First-principles data

compound & space group & case & method & remark & result \\
\hline
α-Al2O3 & R-3c & Si on Al's site next to a vacancy of O, charge 0, spin 1/2, about C1 symmetry, nucleus: O with 1 Si at 1.81 Å and 3 Al at 1.88 to 1.98 Å, 1.81 Å from the atom with the most spin & HSE06 & this charge is never the stable one & ¹⁷O A-tensor eigenvalue of smallest magnitude -49.1 MHz; ¹⁷O A-tensor eigenvalue of intermediate magnitude -49.4 MHz; oxygen-17 hyperfine interaction tensor eigenvalue farthest from zero -66.2 MHz; core contribution to the ¹⁷O Fermi contact term 3.50 MHz \\
the gas-phase silylation Ta(CH3)3Cl2 + Si2H6 → Ta(SiH3)(CH3)3Cl + SiH3Cl & - & - & ωB97X-D3(BJ) & - & d(Ta–Si) of the new bond in the first product 2.58 Å; MBO(Ta–Si) for the new bond in the first product 1.01; q_Ta (Hirshfeld, product 1) 0.59 e; Si-Cl distance (new bond, second product) 2.05 Å; MBO(Si–Cl) for the new bond in the second product 1.13; Hirshfeld partial charge q(Si) in the second product 0.34 e \\
porous OSG low-k dielectric (SiCOH) with Si:CH3 = 3:2 (represented by Si$_{27}$C$_{18}$O$_{45}$H$_{54}$) & - & reaction Si-CH3 + H2O → Si-OH + CH4 of one molecule with one Si-CH3 bond, at one 1.84 Å bond picked for a low product, with the attacked Si bonded to 3 O and 1 C, and the leaving C to 3 H and 1 Si at angles of 110°, 111° and 111° to the bond, at the transition state & r2SCAN+rVV10 & the glass is a bond-switching model & QTAIM charge of the attacked Si center 3.19 e; net Bader charge on the departing C -0.59 e; QTAIM charge of the molecule's O atom -1.35 e; QTAIM charge of the transferred H atom 0.44 e \\
gas-phase ion-pair formation e⁻ + TaPhF4 → TaPhF3⁺ + F⁻ + e⁻ & - & - & ωB97M-V//ωB97X-D3(BJ) & not checked against measurements & 0 K thermochemical threshold energy 9.38 eV \\
HfO$_2$, antipolar o-phase (Pbca), Ca on 3.12% of cation sites, 1.56% of O sites vacant for charge compensation and another 1.56% of O sites vacant without compensation & - & stress-free, Hf$_{31}$CaO$_{62}$ SQS supercell, one configuration & r2SCAN+rVV10 & not checked against measurements & pseudocubic short-axis length 4.992 Å; length of the middle pseudocubic axis 5.060 Å; longest pseudocubic lattice constant 5.220 Å \\
monoclinic As2Se3 & P21/c & interstitial Cl & G0W0 from r2SCAN + r2SCAN+rVV10 relaxation energies & a lower state may be missing; not converged with the cell's size; not checked against measurements & (+/-) charge transition level above the VBM 0.82 eV \\
gas-phase ion-pair formation e⁻ + tBuBr → CH3CBr(CH2)CH3⁺ (rearranged) + H⁻ + e⁻ & - & parent molecule: tert-butyl bromide & ωB97M-V//ωB97X-D3(BJ) & not checked against measurements & 0 K thermochemical threshold energy 10.28 eV \\
Ir3 Ta1 & No. 221 & (111) superlattice extrinsic stacking fault, 1/3[$\bar{1}$$\bar{1}$2] shear on each of two adjacent planes & r2SCAN & rough & expansion normal to the fault plane -0.03 Å \\